{"formula": "KSbP2Se6", "sg": "P2_1, #4", "case": "(10-1)-oriented surface", "xc": "r²SCAN+rVV10", "surface energy per unit area [J m⁻²]": 0.2}